Simulation summary

* silicon (Si) in Fd$\bar{3}$m, No. 227, compressed along the [100] axis, cell otherwise free to relax: RPBE true stress in compression at 12% strain 10.5 GPa, true stress in compression at 14% strain 11.1 GPa, true stress in compression at 16% strain 11.4 GPa, true stress in compression at 18% strain 11.4 GPa, true stress in compression at 20% strain 11.3 GPa, true stress in compression at 22% strain 11.1 GPa
* rhodium metal (Rh) in Fm$\bar{3}$m, No. 225, compressed along the [111] axis, cell otherwise free to relax: DFT (PBEsol) (remark: past the first instability in r2SCAN) true stress in compression at 18% strain 61.1 GPa